1. chlorine grain-boundary diffusion along the CSL Σ5 (310)[001] symmetric tilt boundary in face-centred cubic copper: RPBE (remark: the same calculation in r2SCAN missed its lab check) segregation energy from its most stable site in bulk Cu (negative if bound) -1.15 eV
2. interfacial diffusion of Zr at the Cu(111)/TaN(0001) coincidence interface with N-terminated WC-type TaN, 4:3 lattice match, 30° rotation, strains of -0.6% and -0.6% in TaN: r2SCAN (remark: this method missed its lab check; an idealized interface) segregation energy from its most stable site in bulk Cu (negative if bound) -3.20 eV
3. S diffusion along the coincidence interface of Cu(111) with Si-terminated 3C-SiC(111), matched at 13:9 surface cells, rotated by 13.9°, SiC strained by -1.4% and -1.4%: r2SCAN (remark: this method missed its lab check; an idealized interface) segregation energy from its most stable site in bulk Cu (negative if bound) -1.38 eV